{"formula": "Pb3Mg5S4Se2Te2", "sg": "I4mm", "xc": "PET-OMat-S (machine-learned potential)", "remark": "doubtful: the cell and its end members may not have kept one structure", "Pb4S2SeTe–Mg4S2SeTe mixing energy (P4mm endmembers as reference) [meV per atom]": 120.7}
{"formula": "Pb3MgS2SeTe", "sg": "I4mm", "xc": "DFT (PBEsol)", "remark": "doubtful: the cell and its end members may not have kept one structure", "Pb4S2SeTe–Mg4S2SeTe mixing energy (P4mm endmembers as reference) [meV per atom]": 38.84}